Calculated properties

At the r2SCAN level, Ni migration by the interstitial mechanism in Ta in Im-3m (remark: not checked against measurements) shows a solution energy at the highest saddle point, relative to bulk Ni of 2.48 eV.